First-principles data

hexagonal Zr-Pd-Sn compound ZrPdSn in P6<sub>3</sub>/mmc, hexagonal; PET-OMAD-S (machine-learned potential); θ<sub>D</sub> from elastic constants 300.6 K
MgBePb2P2As2 in P1; GGA-PBEsol; θ<sub>D</sub> from elastic constants 247.3 K
trigonal Ge<sub>3</sub>SiSn<sub>2</sub> in P3m1, trigonal; HSE; θ<sub>D</sub> from elastic constants 321.4 K
tetragonal Sc-Ni-In compound Sc<sub>2</sub>NiIn in P4/mmm, tetragonal; HSE; θ<sub>D</sub> from elastic constants 342.3 K
orthorhombic BaAg<sub>2</sub>HfSe<sub>4</sub> (barium silver hafnium selenide) in I222, orthorhombic; r²SCAN; θ<sub>D</sub> from elastic constants 146.5 K
orthorhombic Hf-Au-In compound HfAuIn in Cmcm, orthorhombic; PET-MAD-S 1.6 (machine-learned potential); θ<sub>D</sub> from elastic constants 138.6 K
trigonal RbAu<sub>3</sub>Te<sub>2</sub> (rubidium gold telluride) in P-3m1, trigonal; optPBE-vdW (remark: doubtful: it relaxed to a cell whose proportions differ from the given one's by over 8%); θ<sub>D</sub> from elastic constants 81.18 K
monoclinic Y-Sc-Cu compound YScCu<sub>4</sub> in C2/m, monoclinic; r²SCAN; θ<sub>D</sub> from elastic constants 271.7 K
tetragonal Ta-In compound Ta<sub>3</sub>In in P4/mmm, tetragonal; GGA-PBEsol; θ<sub>D</sub> from elastic constants 291.8 K
monoclinic AsIn<sub>6</sub>PS<sub>4</sub> in C2/m, monoclinic; GGA-PBEsol; θ<sub>D</sub> from elastic constants 279.1 K
tetragonal As<sub>4</sub>Mg<sub>2</sub>SiSn in I-4, tetragonal; HSE; θ<sub>D</sub> from elastic constants 300.4 K
rhombohedral CsK<sub>2</sub>P<sub>2</sub>RbZn in R3m, rhombohedral; DFT-LDA; θ<sub>D</sub> from elastic constants 158.9 K
orthorhombic Ti-Mo-Pt-Al compound TiMoPtAl<sub>3</sub> in Amm2, orthorhombic; GGA-PBEsol; θ<sub>D</sub> from elastic constants 438.1 K
hexagonal Sc-Ir-Ga compound ScIrGa in P-6m2, hexagonal; HSE; θ<sub>D</sub> from elastic constants 303.1 K
rhombohedral BePb<sub>3</sub>STe<sub>3</sub> in R3m, rhombohedral; GGA-PBEsol; θ<sub>D</sub> from elastic constants 107.9 K
rhombohedral Ba<sub>2</sub>AgSb (barium silver antimonide) in R3m, rhombohedral; GGA-PBEsol; θ<sub>D</sub> from elastic constants 128.0 K